DFT results

With r2SCAN molecular dynamics, we obtain for the As PKA in aluminum arsenide (F-43m) (bonded to 4 Al, 144-atom cell at 0 K, kicked along [0.75 0.4 1], 54° from pointing at a bonded neighbour, on a line that passes 1.4 Å from the As atom 3.8 Å ahead, one trajectory after a recoil of 17.2 eV) an E<sub>pot</sub>(t = 6.4 fs) − E<sub>pot</sub>(perfect crystal) of 0.76 eV, an E<sub>pot</sub>(t = 8.13 fs) − E<sub>pot</sub>(perfect crystal) of 1.13 eV, an E<sub>pot</sub>(t = 13.45 fs) − E<sub>pot</sub>(perfect crystal) of 2.32 eV, an E<sub>pot</sub>(t = 19.02 fs) − E<sub>pot</sub>(perfect crystal) of 3.30 eV, an E<sub>pot</sub>(t = 26.86 fs) − E<sub>pot</sub>(perfect crystal) of 4.72 eV and an E<sub>pot</sub>(t = 40.01 fs) − E<sub>pot</sub>(perfect crystal) of 8.36 eV.